First-principles data

Task: estimate the transition-state theory on r2SCAN+rVV10 result for bis(ethylcyclopentadienyl)ruthenium adsorbed on a full inhibitor layer of 2,2,6,6-tetramethyl-3,5-heptanedione (enol) (bound by Hthd + NH2* → C11H19O2* + NH3; 1.7 per nm²), less one molecule per cell, on NH₂/NH-terminated amorphous Si₃N₄ (4.3 NH₂/nm², 4.3 NH/nm²) (A = 1.16 nm², P = 10 Pa) (remark: not checked against measurements; crowded by its periodic images; one patch of a glass that a learned potential made; the reference layer relaxed to a lower form; the slab has a lower form; with estimated vibrations).
Answer: log10(equilibrium coverage) of the molecularly adsorbed species at 250 °C, as a fraction of sites and with reactions neglected -5.1

Q: What does transition-state theory on r2SCAN+rVV10 give for (ethylcyclopentadienyl)(pyrrolyl)ruthenium adsorbed on a full inhibitor layer of acetic acid (bound by AcOH + OH* → C2H3O2* + H2O; 3.4 per nm²) on amorphous SiO₂ surface bearing 4.1 OH groups per nm² (A = 1.45 nm², P = 10 Pa) (remark: not checked against measurements; one patch of a glass that a learned potential made; the slab has a lower form; with estimated vibrations)?
A: The log10(equilibrium coverage) of the molecularly adsorbed species at 250 °C, as a fraction of sites and with reactions neglected is -7.6.

Task: estimate the transition-state theory on r2SCAN+rVV10 result for H2 adsorbed on amorphous Ta₂O₅ with 4.7 OH nm⁻² after the reaction O-H* + MoF₆ → O-MoF₅* + HF (A = 1.27 nm², P = 10 Pa) (remark: not checked against measurements; one patch of a glass that a learned potential made; the precursor's own reaction is doubtful; the slab has a lower form).
Answer: log10(equilibrium coverage) of the molecularly adsorbed species at 250 °C, as a fraction of sites and with reactions neglected -7.7

Task: estimate the transition-state theory on rev-vdW-DF2//r2SCAN+rVV10 result for tetrakis(dimethylamido)hafnium adsorbed on a full inhibitor layer of methoxytrimethylsilane (bound by SiMe3(OMe) → SiC4H11O* + ½ H2; 2.7 per nm²) on bare W(110) (1.48 nm² cell, gas at 10 Pa) (remark: not checked against measurements; with estimated vibrations).
Answer: log10(equilibrium coverage) of the molecularly adsorbed species at 250 °C, as a fraction of sites and with reactions neglected -11.1

Q: What does transition-state theory on optB88-vdW//r2SCAN+rVV10 give for Hf(NO3)4 adsorbed on a full inhibitor layer of (dimethylamino)trimethylsilane (bound by SiMe3(NMe2) → SiC5H14N* + ½ H2; 1.9 per nm²) on clean Ru(0001) surface (A = 1.57 nm², P = 10 Pa) (remark: not checked against measurements; it binds more strongly between the inhibitors; the adsorbed precursor is ionized, so this holds only at about one per cell; with estimated vibrations)?
A: The log10(equilibrium coverage) of the molecularly adsorbed species at 250 °C, as a fraction of sites and with reactions neglected is -6.0.

Q: What does transition-state theory on r2SCAN+rVV10 give for MoO2Cl2 adsorbed on a full inhibitor layer of aniline (bound by aniline → aniline*; 0.9 per nm²) on fluorine-functionalized amorphous Al₂O₃ at a coverage of 7.2 F/nm² (A = 1.11 nm², P = 10 Pa) (remark: not checked against measurements; one patch of a glass that a learned potential made; the slab has a lower form; with estimated vibrations)?
A: The log10(equilibrium coverage) of the molecularly adsorbed species at 400 °C, as a fraction of sites and with reactions neglected is -6.0.

Q: What does transition-state theory on rev-vdW-DF2//r2SCAN+rVV10 give for tricarbonyl(cycloheptatriene)molybdenum adsorbed on a full inhibitor layer of 3-hexyne (bound by hexyne → C6H9* + ½ H2; 3.3 per nm²), less one molecule per cell, on clean Mo(110) surface (A = 1.54 nm², P = 10 Pa) (remark: not checked against measurements; with estimated vibrations)?
A: The log10(equilibrium coverage) of the molecularly adsorbed species at 250 °C, as a fraction of sites and with reactions neglected is -11.5.

Q: What does transition-state theory on rev-vdW-DF2//r2SCAN+rVV10 give for (cyclopentadienyl)tris(dimethylamido)hafnium adsorbed on a full inhibitor layer of 1,3-dimethylimidazol-2-ylidene (bound by IMe + H* → C5H9N2*; 0.8 per nm²) on amorphous HfO2 with 6.7 OH per nm² (1.19 nm² cell, gas at 10 Pa) (remark: not checked against measurements; it binds more strongly between the inhibitors; one patch of a glass that a learned potential made; with estimated vibrations)?
A: The log10(equilibrium coverage) of the molecularly adsorbed species at 250 °C, as a fraction of sites and with reactions neglected is -10.6.

Q: What does transition-state theory on optB88-vdW//r2SCAN+rVV10 give for pentakis(dimethylamido)tantalum adsorbed on clean Cu(111) surface (A = 0.88 nm², P = 10 Pa) (remark: not checked against measurements; crowded by its periodic images)?
A: The log10(equilibrium coverage) of the molecularly adsorbed species at 250 °C, as a fraction of sites and with reactions neglected is -1.6.

Task: estimate the transition-state theory on r2SCAN+rVV10 result for tricarbonyl(2,3-dimethylbutadiene)ruthenium adsorbed on a full inhibitor layer of butanal (bound by butanal → C4H7O* + ½ H2; 5.6 per nm²) on clean (100) surface of TiN (A = 1.78 nm², P = 10 Pa) (remark: not checked against measurements; with estimated vibrations).
Answer: log10(equilibrium coverage) of the molecularly adsorbed species at 250 °C, as a fraction of sites and with reactions neglected -9.5

Q: What does transition-state theory on HSE06-D3(BJ)//r2SCAN+rVV10 give for H2 adsorbed on a full inhibitor layer of bis(dimethylamino)dimethylsilane (bound by SiMe2(NMe2)2 + H* → SiC4H12N* + C2H7N; 2.0 per nm²) on amorphous TiO₂ surface bearing 4.1 OH groups per nm² (A = 1.46 nm², P = 10 Pa) (remark: r2SCAN+rVV10 missed its lab check on layers' densities and losses; one patch of a glass that a learned potential made)?
A: The log10(equilibrium coverage) of the molecularly adsorbed species at 250 °C, as a fraction of sites and with reactions neglected is -8.5.